How well do first-principles methods describe Tl4CuTe3 (I4/mcm)?

Formation energy
- calculated, r2SCAN+rVV10: -0.094 eV/atom
- expt.: -203.8 kJ/mol, or -0.264 eV/atom (formation enthalpy, 298 K, EMF)